Calculated properties

SiO2 (space group I-42d) by G0W0@r2SCAN -> calculated minimum direct band gap (G0W0+SOC) 9.80 eV, calculated Eg,dir − Eg (G0W0+SOC) 0.00 eV